gas-phase protolysis Pt(MeCp)(CH3)3 + CH3CH(CH3)OH → Pt(CH3CH(CH3)O)(MeCp)(CH3)2 + CH4
functional: PBE0-D3(BJ)//ωB97X-D3(BJ)
remark: the same calculation in ωB97M-V missed its lab check on activation energies
activation enthalpy at 298 K (from separated reactants, singlet path): 166.4 kJ/mol

gas-phase reaction V(NEt2)4 → VH(NEt2)3 + EtN=CHMe
functional: ωB97M-V//PBE0-D3(BJ)
remark: not checked against measurements
activation enthalpy at 298 K (one step): 196.0 kJ/mol
Gibbs energy of activation at 298 K and 1 bar (one step): 201 kJ/mol
Gibbs energy of activation at 500 K and 1 bar (one step): 203 kJ/mol
Gibbs energy of activation at 700 K and 1 bar (one step): 204 kJ/mol

homogeneous gas reaction RhCl(PF₃)₂ + CH₃ → Rh(PF₃)₂ + CH₃Cl (abstraction route)
functional: PBE0-D3(BJ)//ωB97X-D3(BJ)
remark: the same calculation in ωB97M-V missed its lab check on activation energies
activation enthalpy at 298 K (from separated reactants, doublet path): 15.7 kJ/mol

the gas-phase abstraction Al(C2H5)3 + CH3 → Al(CH3CH)(C2H5)2 + CH4
functional: PW6B95-D3(BJ)//ωB97X-D3(BJ)
remark: the same calculation in ωB97M-V missed its lab check on activation energies
activation enthalpy at 298 K (from separated reactants, doublet path): 25.0 kJ/mol

gas-phase reaction Mo(CO)5 + SiH3OH → MoH(OSiH3)(CO)5, second reactant: a molecular model of a lone silanol, in its smallest model; surface modeled: silica
functional: r²SCAN-D4//ωB97X-D3(BJ)
remark: not checked against measurements
activation enthalpy at 298 K (from separated reactants, singlet path): 74.5 kJ/mol

vapor-phase conversion of SiH₃N(CH₃)₂ and Al(CH₃)₃ into SiH₂(CH₃)(N(CH₃)₂) and AlH(CH₃)₂ via exchange of ligands
functional: PBE0-D3(BJ)//ωB97X-D3(BJ)
remark: not checked against measurements
activation enthalpy at 298 K (from separated reactants, singlet path): 36.9 kJ/mol

vapor-phase ligand metathesis of RhCl(CO)₂ with SiH₂I₂ giving RhI(CO)₂ and SiH₂ClI
functional: PW6B95-D3(BJ)//ωB97X-D3(BJ)
remark: not checked against measurements; the saddle lies below the separated products
activation enthalpy at 298 K (from separated reactants, singlet path): -66.6 kJ/mol

gas-phase reaction Sb(NEt2)3 + H2O → Sb(NEt2)2(OH) + HNEt2
functional: r²SCAN-D4//PBE0-D3(BJ)
remark: not checked against measurements; the barrier from the reactants' complex may be much higher
activation enthalpy at 298 K (one step, from separated reactants): 2.6 kJ/mol

gas-phase reaction In(tBu)Cl2 → InHCl2 + Me2C=CH2
functional: ωB97M-V//PBE0-D3(BJ)
remark: not checked against measurements
activation enthalpy at 298 K (one step): 208.0 kJ/mol
Gibbs energy of activation at 298 K and 1 bar (one step): 213 kJ/mol
Gibbs energy of activation at 500 K and 1 bar (one step): 215 kJ/mol
Gibbs energy of activation at 700 K and 1 bar (one step): 218 kJ/mol

gas-phase reaction Al(CH3)ClF → AlF + CH3Cl
functional: RPBE//PBE0-D3(BJ)
remark: the same calculation in ωB97M-V missed its lab check on main-group barriers; a bond opens before this saddle, over an unknown barrier
activation enthalpy at 298 K (one step): 382.9 kJ/mol

homogeneous gas reaction InCl₃ + CH₃ → InCl₂ + CH₃Cl (abstraction route)
functional: CCSD(T)//ωB97X-D3(BJ)
remark: the same calculation in ωB97M-V missed its lab check on activation energies; its basis overbinds saddles with such heavy atoms, so the barrier is probably too low
activation enthalpy at 298 K (from separated reactants, doublet path): 62.5 kJ/mol

gas-phase reaction Sb(OtBu)3 → Sb(OH)(OtBu)2 + Me2C=CH2
functional: ωB97M-V//PBE0-D3(BJ)
remark: not checked against measurements
activation enthalpy at 298 K (one step): 226.7 kJ/mol
Gibbs energy of activation at 298 K and 1 bar (one step): 222 kJ/mol
Gibbs energy of activation at 500 K and 1 bar (one step): 220 kJ/mol
Gibbs energy of activation at 700 K and 1 bar (one step): 217 kJ/mol

the gas-phase reaction Rh(EtCp)(chd) + NH3 → Rh(NH2)(chd) + EtCpH, chd: 1,3-cyclohexadiene
functional: ωB97M-V//PBE0-D3(BJ)
remark: not checked against measurements; the saddle lies below the separated products; the barrier from the reactants' complex may be much higher
activation enthalpy at 298 K (one step, from separated reactants): 170.6 kJ/mol
Gibbs energy of activation at 298 K and 1 bar (one step, from separated reactants): 216 kJ/mol
Gibbs energy of activation at 500 K and 1 bar (one step, from separated reactants): 248 kJ/mol
Gibbs energy of activation at 700 K and 1 bar (one step, from separated reactants): 279 kJ/mol

the gas-phase reaction SiH2(NHtBu)2 → Si(NHtBu)2 + H2
functional: ωB97M(2)//PBE0-D3(BJ)
remark: the same calculation in ωB97M-V missed its lab check
activation enthalpy at 298 K (one step): 300.1 kJ/mol

gas-phase reaction Sn(iPr)(NMe2)3 + NH3 → Sn(NH2)(NMe2)3 + C3H8
functional: r²SCAN-D4//PBE0-D3(BJ)
remark: not checked against measurements; the barrier from the reactants' complex may be much higher
activation enthalpy at 298 K (one step, from separated reactants): 144.8 kJ/mol

the gas-phase reaction SiI4 + H2O → SiI3(OH) + HI
functional: ωB97M(2)//PBE0-D3(BJ)
remark: not checked against measurements; the barrier from the reactants' complex may be much higher
activation enthalpy at 298 K (one step, from separated reactants): 80.1 kJ/mol

gas-phase formation of SiHCl₂NHNH₂ and HCl from SiHCl₃ and N₂H₄ by protonolysis
functional: ωB97M-V//ωB97X-D3(BJ)
remark: this method missed its lab check on activation energies
activation enthalpy at 298 K (from separated reactants, singlet path): 36.2 kJ/mol

gas-phase reaction BH2N(CH3)2 → BN(CH3)2 + H2
functional: ωB97M(2)//PBE0-D3(BJ)
remark: the same calculation in ωB97M-V missed its lab check on main-group barriers
activation enthalpy at 298 K (one step): 389.5 kJ/mol

the gas-phase reaction As(OiPr)3 → As(OH)(OiPr)2 + propene
functional: ωB97M(2)//PBE0-D3(BJ)
remark: not checked against measurements
activation enthalpy at 298 K (one step): 242.7 kJ/mol

gas-phase reaction Al(N(CH3)2)2(MeCp) → Al(cyclo[C(CH2)CHCHCHCH])(N(CH3)2) + HN(CH3)2
functional: r²SCAN+rVV10//PBE0-D3(BJ)
remark: the same calculation in ωB97M-V missed its lab check on main-group barriers; the saddle lies below the separated products
activation enthalpy at 298 K (one step): 126.4 kJ/mol

the gas-phase reaction SiCl3(OtBu) → SiCl3(OH) + Me2C=CH2
functional: r²SCAN-D4//PBE0-D3(BJ)
remark: not checked against measurements
activation enthalpy at 298 K (one step): 170.2 kJ/mol

vapor-phase ligand metathesis of MoF₆ with Al(CH₃)₃ giving Mo(CH₃)F₅ and Al(CH₃)₂F
functional: ωB97M-V//ωB97X-D3(BJ)
remark: not checked against measurements
activation enthalpy at 298 K (from separated reactants, singlet path): 7.4 kJ/mol

gas-phase reaction SiMe(NMe2)3 → SiHMe(NMe2)2 + MeN=CH2
functional: ωB97M(2)//PBE0-D3(BJ)
remark: not checked against measurements
activation enthalpy at 298 K (one step): 334.8 kJ/mol

gas-phase reaction Si(OiPr)4 + H2O → Si(OH)(OiPr)3 + iPrOH
functional: ωB97M-V//PBE0-D3(BJ)
remark: not checked against measurements; the barrier from the reactants' complex may be much higher
activation enthalpy at 298 K (one step, from separated reactants): 86.8 kJ/mol
Gibbs energy of activation at 298 K and 1 bar (one step, from separated reactants): 138 kJ/mol
Gibbs energy of activation at 500 K and 1 bar (one step, from separated reactants): 172 kJ/mol
Gibbs energy of activation at 700 K and 1 bar (one step, from separated reactants): 206 kJ/mol